Q: What does rev-vdW-DF2 give for Pb3PtS7Te (R3m) (remark: doubtful: differences from other cells or methods may come from unequal k-meshes, smearings or other settings)?
A: The lowest zone-center optical phonon frequency (negative if imaginary) is 12.52 cm-1.

Task: estimate the MACE-MPA-0 (machine-learned potential) result for silver metaborate (AgBO2) (I-42d).
Answer: lowest zone-center optical phonon frequency (negative if imaginary) 108.1 cm-1